First-principles data

v2-sregTM run on RuPt₂Al₄ intermetallic [R-3m, #166] finished: electronic DOS in a window of about ±0.2 eV centered on the Fermi energy = 0.266 states/eV per atom
AM05 run on Sc₃RhNi₂ intermetallic [P4/mmm, #123] finished: electronic DOS in a window of about ±0.2 eV centered on the Fermi energy = 0.594 states/eV per atom
r²SCAN+SOC run on PtAu₃ intermetallic [C2/m, #12], +2.4% biaxial strain in the (001) plane (remark: doubtful: the average over energy may be far from the value at the Fermi level itself, and can even change the other way) finished: electronic DOS in a window of about ±0.2 eV centered on the Fermi energy = 0.372 states/eV per atom
WC run on Nb₂PdSi₂ (niobium palladium silicide) [Immm, #71] finished: electronic DOS in a window of about ±0.2 eV centered on the Fermi energy = 0.341 states/eV per atom
rVV10 run on W₂S (tungsten sulfide) [P4/nmm, #129], on the lattice of Nb2S finished: electronic DOS in a window of about ±0.2 eV centered on the Fermi energy = 0.857 states/eV per atom
r²SCAN+D3(BJ)-ATM+SOC run on Au₂ZnGa₂ intermetallic [P-3m1, #164] finished: electronic DOS in a window of about ±0.2 eV centered on the Fermi energy = 0.226 states/eV per atom
rMS-RPBEl run on CaTi₂Ir₂ intermetallic [I4/mmm, #139], at 2.5 GPa finished: electronic DOS in a window of about ±0.2 eV centered on the Fermi energy = 0.785 states/eV per atom
r2SCAN run on CaZnCu intermetallic [P4/nmm, #129] finished: electronic DOS in a window of about ±0.2 eV centered on the Fermi energy = 0.479 states/eV per atom, polarization-averaged intraband plasma energy = 5.654 eV, intraband plasma frequency ωp (E ∥ ab) = 6.464 eV, intraband plasma frequency ωp (E ∥ c) = 3.515 eV, bulk resistivity × MFP, directional mean = 11.51 10⁻¹⁶ Ω m², ρ0λ within the basal plane = 9.062 10⁻¹⁶ Ω m²
HSE06 run on MoCoP (molybdenum cobalt phosphide) [P-62m, #189] finished: electronic DOS in a window of about ±0.2 eV centered on the Fermi energy = 0.246 states/eV per atom
MS2 run on HfO (hafnium oxide) [P-62m, #189] finished: electronic DOS in a window of about ±0.2 eV centered on the Fermi energy = 0.025 states/eV per atom
WC run on PdNiSi₄ (palladium nickel silicide) [R-3m, #166] finished: electronic DOS in a window of about ±0.2 eV centered on the Fermi energy = 0.337 states/eV per atom
WC run on CuPd₂Sn intermetallic [Fm-3m, #225] finished: electronic DOS in a window of about ±0.2 eV centered on the Fermi energy = 0.390 states/eV per atom, Fermi velocity averaged over the Fermi surface = 9.031 10⁵ m/s
r2SCAN run on InZnAs2 [P2/m], on the lattice of InAuAs2 finished: electronic DOS in a window of about ±0.2 eV centered on the Fermi energy = 0.430 states/eV per atom, Fermi velocity averaged over the Fermi surface = 7.290 10⁵ m/s, polarization-averaged intraband plasma energy = 6.279 eV, bulk resistivity × MFP, directional mean = 11.79 10⁻¹⁶ Ω m²
r²SCAN-L run on HfCoNiSi₃ (hafnium cobalt nickel silicide) [R3m, #160], at 2 GPa finished: electronic DOS in a window of about ±0.2 eV centered on the Fermi energy = 0.330 states/eV per atom
HSEsol run on W₃Ti intermetallic [Pm-3n, #223] finished: electronic DOS in a window of about ±0.2 eV centered on the Fermi energy = 0.648 states/eV per atom
AM05 run on Cd₂AgZn intermetallic [P4mm, #99], on the lattice of Au2AgZn finished: electronic DOS in a window of about ±0.2 eV centered on the Fermi energy = 0.216 states/eV per atom